## Ni2Co3Si10 in C2/m, [010] axis strained uniaxially by +1.5%
PBE results
average DOS within approximately ±0.4 eV of the Fermi level: 0.227 states/eV per atom
strain energy: 1.790 meV atom⁻¹
uniaxial stress (tension positive): 3.030 GPa

## HgZnSe2 in P63mc
Stillinger-Weber (force field) results
mean atomic volume: 25.3 A^3/atom

## rhombohedral Bi in R-3m, biaxially strained by -1% in the (0001) plane
r2SCAN results
min. optical phonon freq. at Γ (imag. as negative): 92.79 cm⁻¹

## NbTiHfN3 in Imm2
PBEsol results
mean atomic volume: 10.4 A^3/atom

## RuMoSe2Te2 in P2/m, under 4 GPa
PET-OMat-S (machine-learned potential) results
mean atomic volume: 20.9 A^3/atom

## WNbO5 in I4mm, under 4.5 GPa
PBE results
average DOS within approximately ±0.2 eV of the Fermi level: 0.267 states/eV per atom

## NbW3S6Se2 in P3m1
MACE-MPA-0 (machine-learned potential) results
remark: doubtful: it includes the strain energy of another functional's geometry
formation energy from the elements: -0.76 eV atom⁻¹

## InCs2PBr6 in P4/mmm
WC results
remark: doubtful: it includes the strain energy of another functional's geometry
formation energy from the elements: -1.24 eV atom⁻¹

## chalcopyrite ZnGeAs2 in I-42d, [001] axis strained uniaxially by +0.5%
PBE results
mean transverse strain ε_trans: -0.149 %

## Al4AgNi2Ru in R-3m
PET-OMat-S (machine-learned potential) results
min. optical phonon freq. at Γ (imag. as negative): 82.05 cm⁻¹

## ordered AlAs0.5Sb0.5 in R3m, biaxially strained by -1% in the (11-20) plane
CHGNet 0.3.0 (machine-learned potential) results
remark: without LO-TO splitting
highest phonon wavenumber at q = 0 (without LO–TO splitting): 272 cm⁻¹

## hexagonal CdSe
HSE06 results
calculated Eg (direct): 1.644 eV
observed: band gap = 1.74 eV (300 K)

## BiNb6Sb in Pm-3, [001]–[110] shear strain: +4.5%
MS2 results
calculated energy band gap: 0.00 eV

## CoFeRhSi in F-43m
LDA results
average DOS within approximately ±0.2 eV of the Fermi level: 1.488 states/eV per atom
mean carrier speed at the Fermi energy: 1.861 10⁵ m/s
spin polarization ratio near the Fermi energy: -66.39 %
highest spin moment of any atom: 2.588 μB

## LaGeSi in I-4m2
PBEsol results
average DOS within approximately ±0.2 eV of the Fermi level: 0.416 states/eV per atom

## W7Mo in C2/m, +1.5% biaxial strain in the (001) plane
PBE results
mean atomic volume: 16.4 A^3/atom